Simulation summary

KInTe2 (I4/mcm), (100) surface, 12.8 Å film / HSE06 / surface energy 0.15 J/m2
Ag2HgSiSeTe3 (Cm) / r2SCAN / electron effective mass 0.11 m_e
Cs2KVCl6 (Fm-3m, No. 225), substitutional chromium impurity at the vanadium site (Cr_V), 1 of 4 replaced / vdW-DF-C09 / spin polarisation near the Fermi level 100 % / net spin moment of the cell 9 μB / largest spin moment on one atom 2.884 μB
Hf4VC5 (R-3m), neutral C vacancy (site 1 of 3), 30-atom cell, from the pure elements / r2SCAN / formation energy 1.23 eV